random hcp Ru0.5Re0.5 alloy
functional: DFT (r2SCAN)
mean Bader partial charge of Ru: -0.16 e
mean Bader partial charge of Re: 0.16 e